GeSi$_3$ in #115, Na substitutional on Ge, alloy with ordered site occupancies by DD-RSH-CAM => nearest-neighbor Na-Si distance (charge state +1) 2.69 Å, magnitude of the Na displacement from its lattice site for defect charge +1 0.78 Å, nearest-neighbor Na-Si distance (charge state 0) 2.76 Å, magnitude of the Na displacement from its lattice site for defect charge 0 1.02 Å, nearest-neighbor Na-Si distance (charge state -1) 2.73 Å, magnitude of the Na displacement from its lattice site for defect charge -1 1.02 Å
beta-molybdenum disilicide in #180, Na in an interstitial position by DFT-HSE06 (remark: the guest may have taken a host atom's site; this charge state isn't settled) => nearest-neighbor Na-Si distance (charge state -1) 2.30 Å